Simulation summary

## monoclinic HfO2 (space group P21/c), Ca on Hf's site next to a vacancy of O, charge -1, spin 1/2, on the O site with 3 Hf at a mean 2.08 Å, about C1 symmetry, nucleus: O with 3 Hf at 2.06 to 2.11 Å, 2.11 Å from the atom with the most spin
HSE06 results
remark: the sign means little, as η is near 1
quadrupole coupling eQVzz/h of ¹⁷O: -1.27 MHz
field-gradient asymmetry η: 1